Calculated properties

At the PBEsol (partly with r2SCAN force constants) + T-matrix and Boltzmann transport level, a substitutional germanium impurity at the indium site in bixbyite In2O3 (S6 site of the In sublattice, net charge +1, ignoring scattering by free electrons and holes) (remark: the same calculation in r2SCAN missed its lab check on dopants that give free carriers; the defect's scattering is probably a little low) shows a lattice contribution to the thermal conductivity at room temperature with 1 × 10¹⁷ defects per cm³ of 12.8 W m⁻¹ K⁻¹, a lattice thermal conductivity κ_L (300 K, 1e18 defects/cm³) of 12.8 W m⁻¹ K⁻¹, a 300 K lattice thermal conductivity at a defect density of 1E19 cm-3 of 12.7 W m⁻¹ K⁻¹, a lattice contribution to the thermal conductivity at room temperature with 1 × 10²⁰ defects per cm³ of 12.2 W m⁻¹ K⁻¹ and a phonon thermal conductivity at room temperature and a defect density of 1 × 10²¹ cm⁻³ of 9.66 W m⁻¹ K⁻¹. According to DFT-HSE06, an O vacancy (charge +1; the missing O was bonded to 1 In, 2 Ga and 1 Zn; nearest metals Ga at 1.8 Å, Zn at 2.1 Å, In at 2.3 Å, Ga at 2.3 Å and Ga at 3.4 Å) in am-InGaZnO4 (remark: not checked against measurements; a learned potential made the glass; it may ionize in a larger cell) has an E(q) − [E(q+1) + E(q−1)]/2 (positive means charge state q is never stable) of 0.87 eV. At the rev-vdW-DF2 level, the reaction 1/2 [ScBr3]2(g) + 3 [AlI3]2(g) + 6 H2(g) → Al3Sc(s) + 3 AlBrI2(g) + 12 HI(g) (remark: this method missed its lab check, putting depositions too far uphill) shows a ΔE_rxn (electronic) of 14.32 eV, a thermodynamic driving force as ΔG of reaction at 200 °C, each gas at 1 bar of 9.75 eV, a thermodynamic driving force as ΔG of reaction at 300 °C, each gas at 1 bar of 8.91 eV and a thermodynamic driving force as ΔG of reaction at 400 °C, each gas at 1 bar of 8.09 eV. At the DFT-r2SCAN level, an O atom (neighbours Zn at 1.93 Å (which has 4 O), In at 2.18 Å (5 O), In at 2.22 Å (5 O), In at 2.44 Å (6 O); 2.55 Å from the defect) at interstitial H (charge -1; as H on metal; nearest metals In at 1.9 Å, In at 2.1 Å, In at 3.6 Å, In at 3.7 Å and In at 3.8 Å) in amorphous indium zinc oxide with an atomic In:Zn ratio of 2:1 (remark: not checked against measurements; a learned potential made the glass; usually not the lowest form at this charge; without the cell's charged background, about 0.2 eV higher per unit of positive charge; with the core hole its sign may differ) shows an initial-state O 1s core-level shift (CLS) from the mean O binding energy in the defect-free film of -0.40 eV and an initial-state oxygen 1s core-electron binding energy minus that of the same atom without the defect of -0.47 eV. At the DD-RSH-CAM level, a substitutional tantalum impurity at the tellurium site in alpha-TeO2 (remark: spin-orbit coupling matters here, and is left out; less sure for a partly filled d or f shell; the host's gap may be too wide; this method missed its lab check) shows a (+/-) defect level above the top of the valence band of 2.91 eV and a (+/-) defect level below the bottom of the conduction band of 2.02 eV. At the r2SCAN with HSE06 band edges level, a substitutional niobium impurity at the zirconium site in m-ZrO2 (Δμ_i = 0 for all elements, relative to the elemental phases) (remark: not checked against measurements) shows a defect formation energy E^f for a mid-gap Fermi level of 1.97 eV and a lowest-formation-energy charge state at midgap of 1 e. At the harmonic transition-state theory on rev-vdW-DF2 level, the reaction MoCpN* → Mo(Cp)* + N* on Mo/N-terminated β-Mo2N(001) (remark: this method missed its lab check on barriers) shows a log10(k_f/s⁻¹) at 200 °C of 7.0, a log10(k_f/s⁻¹) at 300 °C of 8.1, a log10(k_f/s⁻¹) at 400 °C of 8.9 and a log10 of the reverse rate constant in s⁻¹ at 300 °C, per site at unit coverages of 8.5. According to LAK on r2SCAN geometries, an O atom (bonded to 3 In; 3.46 Å from the defect) at an O vacancy (charge +2; the missing O was bonded to 3 In; nearest metals In at 2.1 Å, In at 2.3 Å, In at 2.5 Å, In at 2.9 Å and In at 3.4 Å) in amorphous mixed oxide of indium, gallium and zinc in the atomic proportions 10:1:1 (remark: such values missed their lab check; a learned potential made the glass) has an electric quadrupole coupling constant C_Q of the O-17 nucleus of 5.02 MHz. According to DFT-HSE06, a substitutional sodium impurity at the calcium site in CaF2 (calcium fluoride) (space group No. 225) (remark: a lower state may be missing; not checked against measurements) has a full width at half maximum of the emission band at room temperature for electron capture at charge 0 of 1.15 eV. According to transition-state theory on ωB97M-V//r2SCAN+rVV10, the etch step (*N)SiF3 + H2O(g) + H2O(g) → *NH + H2O(g) + SiF3(OH)(g) (H2O breaking the last Si-N back bond, with a second H2O as the proton's relay; once the site has reacted with 2 HF; the site also has a dative bond) on NH2/NH-terminated β-Si3N4(0001) (6.0 and 6.0 nm⁻², respectively) (1.50 nm² surface cell) (remark: r2SCAN+rVV10 missed its lab check on barriers; a higher saddle may lie on the way; other bonds change too; the reference surface relaxed to a lower form) has a log10 of the rate constant (s⁻¹) from the adsorbed state at 25 °C of -7.5, a log10 of the rate constant (s⁻¹) from the adsorbed state at 250 °C of 0.0 and a log10 of the rate constant (s⁻¹) from the adsorbed state at 600 °C of 3.9. At the DFT-r2SCAN level, an O atom (bonded to 3 In and 1 Ga at 2.13 to 2.38 Å) in amorphous mixed oxide of indium, gallium and zinc in the atomic proportions 3:1:2 (defect-free quenched configuration #2) (remark: such values missed their lab check; a learned potential made the glass) shows an electric quadrupole coupling constant C_Q of the O-17 nucleus of 3.41 MHz and a η_Q of 0.19. According to LAK + Boltzmann transport with a constant mean free path, intermetallic Zr2Ni2In (space group No. 127) (cell and coordinates from the r²SCAN meta-GGA) (remark: the same calculation in r2SCAN missed its lab check; so anisotropic that a polycrystal's value can lie far from the mean) has a 295 K Hall concentration (unsigned, from the mean Hall coefficient) of 1.58 ×10²² cm⁻³ and a μ_H/λ at 295 K (mean free path λ in nm) of 2.54 cm² V⁻¹ s⁻¹. According to r2SCAN+rVV10, bis(acetylacetonato)dioxomolybdenum adsorbed on bare Mo(110) (1.54 nm² cell) (remark: the adsorbed molecule has a nearly broken bond) has a ΔE_ads for the molecularly adsorbed state (negative = stable) of -6.31 eV. According to CCSD(T)//ωB97X-D3(BJ), the gas-phase dissociative electron attachment e⁻ + FeCl(CO)2 → Fe(CO)2 + Cl⁻ (remark: not checked against measurements; a ground state's spin is unsure; spin-contaminated) has an E_th (thermochemical, 0 K) of 0.47 eV. According to DFT-HSE06, a tin-site vacancy in tetragonal rutile SnO2 (charge -2, spin 1, about Ci symmetry, nucleus: Sn with 6 O at 2.06 to 2.08 Å, 3.57 Å from the atom with the most spin, mean of 2 alike) (remark: this charge is never the stable one) has a Voronoi spin population of the atom of -0.001 electrons, a PAW-sphere s spin population of the atom of -0.001 electrons and a PAW-sphere p spin population of the atom of -0.001 electrons. At the r2SCAN+rVV10 + harmonic transition-state theory on rescaled r2SCAN geometries and vibrations level, B_i migration in RuSi (ruthenium silicide) (space group No. 221) (remark: not checked against measurements; most of the impurity would be trapped at vacancies, so a measured diffusivity would be lower) shows a log10 diffusivity (m²/s, T = 100 °C) of -28.1, a log10 diffusivity (m²/s, T = 400 °C) of -18.3, a log10 diffusivity (m²/s, T = 800 °C) of -13.7, an Arrhenius activation energy E_a of diffusion at 400 °C of 1.64 eV and a log₁₀[D₀/(m² s⁻¹)] at 400 °C of -6.0. At the a collision-limit estimate on CCSD(T)//PBE0-D3(BJ) with Lindemann falloff level, the gas-phase reaction CF3CHCHC(CF3)O → CF3CHCHCO + CF3 (remark: not checked against measurements) shows a log k upper limit (base 10, k in s⁻¹) at 300 °C and 100 Pa N2 of -10.6. According to DFT-PBEsol, F_i migration in cubic BAs (path: the lowest for long-range travel, charge -1) (remark: not checked against measurements) has a diffusion energy barrier of 0.74 eV. According to optB88-vdW//rev-vdW-DF2, the reaction CHNH* → CNH* + H* on Hf/N-terminated HfN(100) (remark: the same calculation in rev-vdW-DF2 missed its lab check; the program warned about an electronic state) has an activation barrier relative to the adsorbed reactant of 1.17 eV. At the CCSD(T)//ωB97X-D3(BJ) level, the reaction of Pt(CH3)2(CO)2 with SiH4 to form Pt(SiH3)(CH3)(CO)2 and CH4 in the gas phase (remark: not checked against measurements; its basis overbinds saddles with such heavy atoms, so the barrier is probably too low) shows a ΔH_TS (298 K, singlet, step 2 of 2, vs. separated reactants) of 92.3 kJ/mol. According to DFT-HSE06, H interstitial inside the layer of free-standing monolayer 2H-MoS2 (remark: the same atoms are lower as another defect; not checked against measurements) has a binding energy of the free neutral atom to the sheet (positive if bound) of 0.41 eV. At the B2GP-PLYP-D3(BJ)//ωB97X-D3(BJ) level, the gas-phase ion-pair formation e⁻ + RuH2(PF3)2 → RuH(PF3)2⁺ + H⁻ + e⁻ (remark: not checked against measurements) shows an E_th (thermochemical, 0 K) of 9.51 eV. According to ωB97M-V/SMD//B3LYP-D4 with 12 explicit outer waters plus a DLPNO-CCSD(T) correction found without them, the reaction of [In(H2O)6]³⁺ with C2H2N3⁻ in water to give [In(C2H3N3)(OH)(H2O)4]²⁺ and H2O (ligand, in any protonation state: 1,2,3-triazole) (remark: the same calculation in ωB97M-V/SMD missed its lab check; the method's mean absolute error on like measurements is 2.3 log units) has a decadic logarithm of the complexation constant at 25 °C of 8.7. At the LAK on r2SCAN geometries level, P6_3mc GaN with a substitutional Ge_Ga concentration of 6.1×10²⁰ cm⁻³ (1.39% of Ga sites) (periodically doped with neutral impurities, r2SCAN cell parameters from before doping, excluding SOC) (remark: not checked against measurements) shows a number of free electrons donated by each dopant atom of 1. At the DFT-r2SCAN level, the Mo-C pair (Mo on Cu's site and interstitial C) in Cu (space group No. 225) (108-atom host supercell) (remark: not checked against measurements; only an order of magnitude, with no vibrational entropy) shows a log10 of the equilibrium association constant K = [XY]/([X][Y]) in dilute solution at 100 °C (pair and free-solute concentrations per host atom) of 18.1 and a log10 of the equilibrium association constant K = [XY]/([X][Y]) in dilute solution at 400 °C (pair and free-solute concentrations per host atom) of 10.4. At the DFT-r2SCAN level, an In atom (bonded to 6 O at 2.14 to 2.44 Å) in amorphous indium gallium oxide with an atomic In:Ga ratio of 2:1 (defect-free quenched configuration #2) (remark: such values missed their lab check, which had only other elements; a learned potential made the glass; the sign means little, as η is near 1) shows a ¹¹⁵In C_Q of 202 MHz and a η_Q of 0.96. At the CCSD(T)//ωB97X-D3(BJ) level, the gas-phase ion-pair formation e⁻ + YH(NHMe)2 → Y(NHMe)2⁺ + H⁻ + e⁻ (remark: not checked against measurements) shows an E_th (thermochemical, 0 K) of 7.65 eV. At the r2SCAN+rVV10 level, the ligand transfer F* + Hacac → acac* + HF, which hands acac to a top Hf atom (originally bonded to 6 F) on amorphous HfF4 (a-HfF4) (1.39 nm² surface cell) (remark: one site of one small amorphous model) shows an interatomic O-Hf distance in the activated complex (bond made by the reaction) of 2.07 Å, an interatomic H-F distance in the activated complex (bond made by the reaction) of 1.22 Å, a H-O separation at the saddle point (bond broken in the reaction) of 1.13 Å, a F-Hf separation at the saddle point (bond broken in the reaction) of 2.13 Å and an ω_imag at the TS, lower bound on its absolute value of 437 cm^-1. At the LAK on r2SCAN geometries level, an O atom (bonded to 3 In at 2.06 to 2.17 Å) in amorphous mixed oxide of indium, gallium and zinc in the atomic proportions 5:1:3 (defect-free quenched configuration #1) (remark: such values missed their lab check; a learned potential made the glass; the sign means little, as η is near 1) shows an electric quadrupole coupling constant C_Q of the O-17 nucleus of 3.13 MHz. At the r2SCAN+rVV10 level, rhodium cluster (n = 5) on a monolayer MoTe2 support (lowest-energy flat-lying configuration) (remark: the flat form isn't level) shows a shortest Rh-Rh bond length in the cluster of 2.40 Å, a nearest-neighbor distance to a surface Te atom of 2.44 Å, an overall charge state of the cluster from Bader charge analysis of -0.87 e, a Hirshfeld net spin population N↑ − N↓ of the cluster of 2.8 μB and an adhesion energy from a single-point free-cluster reference at the supported geometry (positive if bound) of 8.46 eV. At the DFT-r2SCAN level, nitrogen at an interstitial site in sapphire (Al2O3) (charge 0, C1 symmetry, atom: the defect's N, with 1 O and 3 Al as neighbours) shows an on-site force constant along the stiffest axis (all other atoms fixed) of 50.1 eV/Å², a self-force constant along the middle principal axis with the rest of the lattice frozen of 28.3 eV/Å² and a smallest eigenvalue of the on-site force-constant matrix with all other atoms held fixed of 9.87 eV/Å². At the dielectric-dependent range-separated hybrid r2SCAN level, Re on Hf's site beside a vacancy of S in free-standing monolayer 1T-HfS2 (remark: such values missed their lab check) shows a (0/-) defect level above the top of the valence band of 2.28 eV, a (0/-) defect level below the bottom of the conduction band of 0.77 eV and a charge-state transition energy E(0/-1) on the absolute vacuum scale of -5.21 eV.